Computed values

The initial uptake of tricarbonyl(2,3-dimethylbutadiene)ruthenium after the inhibitor bis(dimethylamino)dimethylsilane (100 Pa; a layer with a one-molecule gap in each cell wherever it stays, which leaves SiOCH with none) on bare Ru(0001) versus methylated amorphous SiO2 (SiOCH model) with 2.8 Si-CH3 per nm² and 1.4 OH per nm² (under 10 Pa of precursor) was studied in transition-state theory on optB88-vdW//r2SCAN+rVV10 (no better than guessing on published processes) (remark: r2SCAN+rVV10 missed its lab check on sticking probabilities; first steps on ideal surfaces, not a film's selectivity; one patch of a glass that a learned potential made; the slab may have a lower form; this approach missed its lab check on selectivity; uptake on Ru(0001) may be too high; uptake on SiOCH may be too low), where its log10[uptake rate on Ru(0001) / uptake rate on SiOCH] at 150 °C equals 10.5.